Computed values

Q: What does r2SCAN give for monoclinic lithium cobalt uranium sulfide (LiCoUS3) in P2_1/m, no. 11?
A: The me* along b is 4.3 m₀.

Q: What does r2SCAN give for monoclinic Rb6Te2O9 in C2/c, no. 15?
A: The me* along b is 0.80 m₀, the me* (18° from a*) is 0.83 m₀ and the electron m* at 18° relative to the c axis is 0.90 m₀.

Task: estimate the r2SCAN+rVV10 result for monoclinic Bi2TeSeI2 in Pm, no. 6.
Answer: me* along b 0.19 m₀, electron m* at 9° relative to the c axis 0.23 m₀ and me* (9° from a*) 1.1 m₀

Task: estimate the r2SCAN+rVV10 result for Li2IBr in P3m1.
Answer: effective mass of electrons in the (001) plane 0.43 m₀ and c-axis electron effective mass 0.37 m₀

Q: What does r2SCAN+rVV10 give for monoclinic C4H4Cl6Ga2N2 in P2_1/c, no. 14?
A: The c-axis electron effective mass is 13 m₀ and the me* along b is 36 m₀.

Q: What does r2SCAN give for KNaTiO3 in C2/c?
A: The c-axis electron effective mass is 3.8 m₀, the me* (⊥ bc) is 4.2 m₀ and the me* along b is 36 m₀.

Task: estimate the r2SCAN+U result for tetragonal BaSrNi4V4O16 in I-4c2, no. 120.
Answer: effective mass of electrons in the (001) plane 6.2 m₀ and c-axis electron effective mass 19 m₀

Task: estimate the r2SCAN+rVV10 result for monoclinic KSeH in P2_1/m, no. 11.
Answer: electron effective mass along an axis tilted 13 degrees from [10−1] 0.33 m₀, me* along b 0.34 m₀ and electron effective mass along an axis tilted 11 degrees from [101] 0.51 m₀